Crystal & Symmetry & Case & Method & Formation energy of a close antisite pair [eV] \\
\hline
Ru$_3$Sn$_7$ & Im$\bar{3}$m & single Ru ↔ Sn site swap, charge: 0 & r²SCAN & 2.83 \\